Calculated properties

DFT (LDA) gives wurtzite GaN with 41.7% Sc on the cation sublattice ((0001) film, -1% epitaxial strain, one Ga<sub>28</sub>Sc<sub>20</sub>N<sub>48</sub> SQS supercell) (remark: not checked against measurements) a longitudinal acoustic velocity along c (open circuit) of 7.00 km/s.

r²SCAN+rVV10 predicts that wurtzite GaN with 33.3% Sc on the cation sublattice (fully relaxed, single Ga<sub>32</sub>Sc<sub>16</sub>N<sub>48</sub> SQS) (remark: not checked against measurements) has a longitudinal acoustic velocity along c (open circuit) of 7.12 km/s.

DFT (LDA) gives Zr-doped wurtzite Al<sub>0.75</sub>Sc<sub>0.25</sub>N with Zr on 18.8% of cation sites and charge-compensating vacancies on 6.25% of cation sites (fully relaxed, single Al<sub>24</sub>Sc<sub>12</sub>Zr<sub>9</sub>N<sub>48</sub> SQS) a longitudinal acoustic velocity along c (open circuit) of 7.34 km/s.

DFT-HSE06 gives wurtzite Ga<sub>0.75</sub>Sc<sub>0.25</sub>N with 16.7% In on the cation sublattice (fully relaxed, single Ga<sub>28</sub>Sc<sub>12</sub>In<sub>8</sub>N<sub>48</sub> SQS) (remark: not checked against measurements) a longitudinal acoustic velocity along c (open circuit) of 7.00 km/s.

DFT-PBEsol gives wurtzite GaN with Be on 25% of the cation sites and Si on 25% of the cation sites (stress-free, one quasi-random Ga24Be12Si12N48 cell) (remark: not checked against measurements) a longitudinal acoustic velocity along c (open circuit) of 9.17 km/s.

r²SCAN+rVV10 predicts that wurtzite AlN co-doped with Ca (16.7% of cation sites) and Zr (16.7% of cation sites) ((0001) film, +3% epitaxial strain, one Al<sub>32</sub>Ca<sub>8</sub>Zr<sub>8</sub>N<sub>48</sub> SQS supercell) (remark: not checked against measurements) has a longitudinal acoustic velocity along c (open circuit) of 7.88 km/s.

r²SCAN+rVV10 gives wurtzite ZnO with 66.7% Mg on the cation sublattice ((0001) film, 0% epitaxial strain, one Mg<sub>32</sub>Zn<sub>16</sub>O<sub>48</sub> SQS supercell) (remark: not checked against measurements) a longitudinal acoustic velocity along c (open circuit) of 7.35 km/s.

DFT-r2SCAN predicts that wurtzite Al0.75Sc0.25N with Gd on 16.7% of the cation sites (stress-free, one quasi-random Al28Sc12Gd8N48 cell) has a longitudinal acoustic velocity along c (open circuit) of 7.39 km/s.

r²SCAN+rVV10 gives wurtzite AlN co-doped with B (8.33% of cation sites) and La (8.33% of cation sites) (fully relaxed, single Al<sub>40</sub>B<sub>4</sub>La<sub>4</sub>N<sub>48</sub> SQS) a longitudinal acoustic velocity along c (open circuit) of 9.68 km/s.

r²SCAN+rVV10 predicts that wurtzite GaN with 8.33% Yb on the cation sublattice (fully relaxed, single Ga<sub>44</sub>Yb<sub>4</sub>N<sub>48</sub> SQS) (remark: not checked against measurements) has a longitudinal acoustic velocity along c (open circuit) of 7.31 km/s.

DFT-PBEsol gives wurtzite AlN with Mg on 4.17% of the cation sites and O on 4.17% of the anion sites (fully relaxed, single Al<sub>46</sub>Mg<sub>2</sub>N<sub>46</sub>O<sub>2</sub> SQS) a longitudinal acoustic velocity along c (open circuit) of 10.63 km/s.

DFT-PBEsol predicts that wurtzite GaN ((0001) film at +2% biaxial strain) (remark: not checked against measurements) has a longitudinal acoustic velocity along c (open circuit) of 7.70 km/s.

DFT-PBEsol gives wurtzite GaN co-doped with Zn (8.33% of cation sites) and Zr (8.33% of cation sites) (fully relaxed, single Ga<sub>40</sub>Zn<sub>4</sub>Zr<sub>4</sub>N<sub>48</sub> SQS) (remark: not checked against measurements) a longitudinal acoustic velocity along c (open circuit) of 7.37 km/s.

DFT-r2SCAN gives wurtzite GaN with Ca on 8.33% of the cation sites and Hf on 8.33% of the cation sites ((0001) film at -2% biaxial strain, one quasi-random Ga40Ca4Hf4N48 cell) (remark: not checked against measurements) a longitudinal acoustic velocity along c (open circuit) of 7.30 km/s.

DFT (LDA) gives Ti-doped wurtzite Al<sub>0.67</sub>Sc<sub>0.33</sub>N with Ti on 6.25% of cation sites and charge-compensating vacancies on 2.08% of cation sites (fully relaxed, single Al<sub>28</sub>Sc<sub>16</sub>Ti<sub>3</sub>N<sub>48</sub> SQS) a longitudinal acoustic velocity along c (open circuit) of 7.98 km/s.

r²SCAN+rVV10 gives wurtzite ZnO with Ca on 4.17% of the cation sites (stress-free, one quasi-random Zn46Ca2O48 cell) (remark: not checked against measurements) a longitudinal acoustic velocity along c (open circuit) of 6.37 km/s.